DFT (PBEsol) gives tantalum indium sulfide (TaInS2) [P-6m2] (uniaxial strain ε = -1.2% along [0001]) a resistivity from phonons at 300 K (in the basal plane) of 44.25 μΩ cm, a resistivity from phonons at 300 K (along c) of 43.67 μΩ cm, an electron-phonon coupling constant λ of 0.500 and an electrons' mean free path at 300 K of 7.554 nm.
DFT (PBEsol) predicts that B20 RuGe [P2_13] has a lowest optical phonon at the zone centre (negative if imaginary) of 117.6 cm⁻¹.
DFT (PBEsol) predicts that Ga4AlP4As [I-4m2] has a hole mass (harmonic mean over directions) of 0.222 m_e, a shear modulus (Hill average) of 49.36 GPa, a Young's modulus (Hill average) of 123.4 GPa, an elastic constant C11 of 157.2 GPa and an elastic constant C12 of 30.19 GPa.
OFR2 predicts that Ti4TaIr3 intermetallic [I4/mmm] has a density of states within about 0.2 eV of the Fermi level of 0.451 states/eV per atom.
hybrid DFT (HSE06) predicts that SiC (silicon carbide) [P3m1] (uniaxial strain ε = +3% along [11-20]) has a theoretical band gap of 2.30 eV. Experimentally, unstrained SiC (4H, P63mc) has a band gap of 3.26 eV (300 K).
DFT (r2SCAN) predicts that V2Re intermetallic [P-3m1] has a resistivity times mean free path, ρλ (in the basal plane) of 9.176 10⁻¹⁶ Ω m² and a resistivity times mean free path, ρλ (along c) of 7.802 10⁻¹⁶ Ω m².
QSGW predicts that LiGeP [P3m1] has a theoretical smallest direct gap of 2.577 eV.
PET-OMat-S (machine-learned potential) predicts that ruthenium nitride (Ru2N) [P6_3/mmc] has an energy of formation of 0.37 eV per atom.
HSE06+BSE predicts that magnesium aluminum tin oxide (MgAl2SnO6) [R3] has a refractive index at 589 nm with excitons of 1.936.
HISS gives Ge3Si6C [Cm] a volume of 18.5 Å³ per atom.
MACE-MPA-0 (machine-learned potential) predicts that Ru3Al2Sn intermetallic [P-3m1] has an elastic constant C44 of 113.0 GPa, a Poisson's ratio (Hill average) of 0.266, a longitudinal speed of sound in a polycrystal of 6.092 km/s, a transverse speed of sound in a polycrystal of 3.440 km/s and an elastic Debye temperature of 465.2 K.
hybrid DFT (HSE06) predicts that ordered CdS0.75Te0.25 [Cm] (ε = -1.5% along [100], all other strain components zero) has a mean distance to the nearest neighbour of 2.575 Å, a shortest distance from S to its first shell of neighbours of 2.527 Å and a longest distance from S to its first shell of neighbours of 2.594 Å.